First-principles data

Compound, Symmetry, Case, Theory, Result
Ge4Se3S, P-1, "Ba on the Ge site (Ba_{Ge}), an ordered alloy, on the 2i site with 1 S + 2 Se neighbours at a mean 2.53 Å", r2SCAN+rVV10, "Q_Bader(Ba), q = 0 1.40 e"
GaAlSb2, P-4m2, "Ba on Ga's site, an ordered alloy", r2SCAN+rVV10, "Q_Bader(Ba), q = 0 1.27 e; Q_Bader(Ba), q = -1 1.26 e"
zircon (ZrSiO4), -, Ba on the Zr site (Ba_{Zr}), r2SCAN, "Q_Bader(Ba), q = -2 1.58 e"
BaF2 (111), -, "top Ba atom (originally bonded to 7 F) carrying 1 py (py = pyridine), 1.48 nm² cell", r2SCAN+rVV10, q_Bader(Ba) 1.72 e; total net charge on the ligands (Bader) 0.01 e; outward displacement of the Ba atom 0.10 Å; d_min(Ba–surface) 2.65 Å; residual coordination number of the Ba atom to the surface 7